DFT results

## hexagonal Ti2PdCuGa2 (P-6m2)
DFT-r2SCAN results
unscreened Drude ħω_p: 3.70 eV
smallest eigenvalue of the unscreened plasma frequency tensor: 2.82 eV
lowest volume plasmon energy E_p: 15.00 eV
Q_LSP (−ε′/ε″) at 633 nm: 0.06
solar-weighted absorptance of an optically thick sample: 46 %
visible transmittance T_vis at a film thickness of 10 nm: 26 %

## MnZnGa (Cmcm)
DFT-r2SCAN results
formation enthalpy: -0.09 eV atom⁻¹